Calculated properties

low-density amorphous structure of InGaZnO<sub>4</sub> at 5.24 grams per cubic centimetre, In atom (bonded to 5 O at 2.10 to 2.25 Å), defect-free, melt-quenched sample 1 by r²SCAN with semicore states (remark: such values missed their lab check, which had only other elements; a learned potential made the glass) → quadrupole coupling constant C_Q of ¹¹⁵In 261 MHz